First-principles data

Q: What does N12 give for Cu1 Hf4 Pd1 in P4/mmm (remark: doubtful: it includes the strain energy of another functional's geometry)?
A: The E_f is -0.30 eV per atom.